Q: What does Boltzmann equation in r2SCAN give for monoclinic YScSiO<sub>5</sub> (space group C2/c) (temperature: 300)?
A: The r²SCAN-calculated mean κ<sub>ph</sub> at room temperature is 4.33 W/(m K), the minimum principal component of κ<sub>ph</sub>(300 K) from the BTE at the r²SCAN level is 4.14 W/(m K), the lattice thermal conductivity anisotropy ratio κ<sub>max</sub>/κ<sub>min</sub> at room temperature (BTE, r2SCAN) is 1.08, the mode-averaged phonon linewidth normalized by frequency at room temperature with the r2SCAN meta-GGA is 1.9 % and the Wigner coherence term as a fraction of the total lattice thermal conductivity at room temperature (r2SCAN, Boltzmann transport) is 12.77 %.